Relaxed structures from a DFT study of the aqueous cleavage of the Si-N bond of Si(OH)3-NHSiH3 (a cluster model of silicon nitride) by HF; no further explicit waters

They can include metastable forms and fragments. Learned potentials proposed many of the starting structures.

The reactants' complex (1 F, 8 H, 1 N, 3 O and 2 Si atoms, singlet), relaxed in B3LYP-D4 in a continuum of water:
15
pbc="F F F"
O 1.019 0.309 -1.532
Si 0.408 0.434 0.007
O 0.43 2.063 0.158
O 1.349 -0.353 1.092
N -1.112 -0.292 0.199
Si -1.596 -1.599 1.241
F 1.758 2.116 -3.101
H 1.06 -0.566 -1.95
H 0.051 2.457 0.958
H 2.29 -0.137 1.165
H -1.863 0.097 -0.374
H -0.798 -2.824 0.984
H -3.025 -1.874 0.96
H -1.439 -1.251 2.676
H 1.468 1.421 -2.483

The products' complex (1 F, 8 H, 1 N, 3 O and 2 Si atoms, singlet), relaxed in B3LYP-D4 in a continuum of water:
15
pbc="F F F"
O -1.374 2.198 -0.063
Si -0.703 1.373 -1.294
O -1.033 -0.202 -1.348
O 0.875 1.75 -1.172
N -0.139 -1.749 0.675
Si 1.231 -1.015 1.489
F -1.284 1.951 -2.683
H -2.32 2.095 0.119
H -0.704 -0.798 -0.59
H 1.518 1.291 -1.733
H -0.967 -1.876 1.265
H 2.319 -0.893 0.493
H 0.799 0.323 1.954
H 1.724 -1.796 2.653
H 0.06 -2.652 0.236

An intermediate (1 F, 8 H, 1 N, 3 O and 2 Si atoms, singlet), relaxed in B3LYP-D4 in a continuum of water:
15
pbc="F F F"
O 1.131 -1.03 -1.017
Si 0.778 0.528 -0.536
O 0.808 0.932 1.082
O 0.088 1.577 -1.634
N -1.059 -0.131 -0.186
Si -1.309 -1.137 1.294
F 2.363 1.093 -0.817
H 2.05 -1.163 -1.291
H 1.642 1.315 1.39
H 0.724 2.143 -2.095
H -1.364 -0.64 -1.024
H -1.615 -0.218 2.406
H -2.464 -2.025 1.027
H -0.098 -1.937 1.545
H -1.674 0.69 -0.143
